* NaGe3AsP2 (Pmc21): r2SCAN + spin-orbit coupling spin-splitting energy ΔE (VB) 4 meV, SOC-induced conduction-band spin splitting 0.00 meV
* Ni3Cu4Ge2 (P-62m): r2SCAN meta-GGA average Bader volume of Ni 11.4 Å3, average Bader volume of Cu 11.2 Å3, average Bader volume of Ge 13.3 Å3
* TiV6Al (Amm2): r2SCAN meta-GGA calculated band gap 0.00 eV
* Remeika phase Nd3Ir4Sn13 (Pm-3n): r2SCAN meta-GGA atomic volume 23.3 A^3/atom